Calculated properties

MgCdZnSe3 (#44), iron dopant on a zinc site, 1/5 substitution by N12 => total magnetization of the cell 4.001 μB, largest single-site spin moment (m_max) 3.181 μB
MgCdTe2 (#8), antimony dopant on a cadmium site (site 1 of 2), 1/12 substitution by TASK => total magnetization of the cell 0.995 μB, largest single-site spin moment (m_max) 0.336 μB
beta-Sr2SiO4 (P21/c), Ir substituting for Si, 1 in 4 by TASK => total magnetization of the cell 2.997 μB, largest single-site spin moment (m_max) 1.779 μB
cubic perovskite KTaO3, phosphorus dopant on an oxygen site, 1/24 substitution by mBEEF => total magnetization of the cell 1 μB, largest single-site spin moment (m_max) 0.369 μB
In4Ga2AlP7 (#8), neutral antisite aluminum on the phosphorus sublattice (site 3 of 7), 42 atoms per supercell by r2SCAN+rVV10 (remark: doubtful: the moment doesn't fit the electron count, so bands are partly filled on this k-mesh) => total magnetization of the cell 1 μB, largest single-site spin moment (m_max) 0.135 μB
stishovite (SiO2) (P42/mnm), Re substituting for Si, 1 in 16 by PBEsol+SOC (remark: doubtful: the moment doesn't fit the electron count, so bands are partly filled on this k-mesh) => total magnetization of the cell 0.752 μB, largest single-site spin moment (m_max) 0.560 μB, magnitude of the largest atomic orbital magnetic moment 0.028 μB
TlCdCrCl6 (#149), neutral antisite cadmium on the chlorine sublattice, 27 atoms per supercell by r²SCAN => total magnetization of the cell 10 μB, largest single-site spin moment (m_max) 3.507 μB
Sc2S3 (C2/c), neutral Sc vacancy (site 1 of 2), 30-atom cell by r²SCAN (remark: doubtful: the moment doesn't fit the electron count, so bands are partly filled on this k-mesh) => total magnetization of the cell 2.738 μB, largest single-site spin moment (m_max) 0.395 μB